Computed values

Within DFT (r2SCAN), Ti3FeOs4 (Im-3m, no. 229) is found to have a largest atomic magnetic moment of 3.21 μ_B, a μ0M of 0.00 T, an abs(P(EF)) of 0.0 % and a min(E_non-FM) − EFM of -68 meV per magnetic atom.
Within DFT (r2SCAN), MnNi4In (F-43m, no. 216) is found to have a largest atomic magnetic moment of 3.98 μ_B, a μ0M of 0.87 T, an abs(P(EF)) of 28 % and a min(E_non-FM) − EFM of 184 meV per magnetic atom.
Within r²SCAN+U, Cs3NiO2(O2) (P1) (remark: the magnetic order is undecided) is found to have a largest atomic magnetic moment of 0.75 μ_B, a μ0M of 0.06 T and a min(E_non-FM) − EFM of 1 meV per magnetic atom.
Within r²SCAN+rVV10, Rb4RaPu3O12 (Cm, no. 8) is found to have a largest atomic magnetic moment of 1.87 μ_B, a μ0M of 0.00 T and a min(E_non-FM) − EFM of -7 meV per magnetic atom.